First-principles data

When Al2Pt3Sr (#191) is calculated with r2SCAN meta-GGA, the DOS(E_F) is 0.22 per eV per atom.
When Mg6Pd3Ga (Cmc21) is calculated with r2SCAN meta-GGA, the DOS(E_F) is 0.29 per eV per atom.
When Ba8ZnN2 (C2/m) is calculated with r²SCAN+rVV10, the DOS(E_F) is 0.34 per eV per atom.
We ran r2SCAN meta-GGA on MnPd3Cu2 (P-3m1) and found that its DOS(E_F) is 0.24 per eV per atom.
We ran r2SCAN meta-GGA on Al27Ni4Fe2 (#1) and found that its DOS(E_F) is 0.24 per eV per atom.
When Al2Cu2Ni (#15) is calculated with r2SCAN meta-GGA, the DOS(E_F) is 0.33 per eV per atom.
When Ba3Cu2Zn (P4/mmm) is calculated with r2SCAN meta-GGA, the DOS(E_F) is 0.95 per eV per atom.
When V2Li3F8 (#14) is calculated with r²SCAN+U, the DOS(E_F) is 0.32 per eV per atom.
We ran r2SCAN meta-GGA on Sc6Sb5Se (#12) and found that its DOS(E_F) is 0.23 per eV per atom.
We ran r²SCAN+rVV10 on α-SnO (P4/nmm) and found that its DOS(E_F) is 0.018 per eV per atom.
We ran r2SCAN meta-GGA on Ga4RhNi3La2 (#115) and found that its DOS(E_F) is 0.62 per eV per atom.
We ran r2SCAN meta-GGA on Ca2Ni7ZnAs3 (I-4m2) and found that its DOS(E_F) is 0.55 per eV per atom.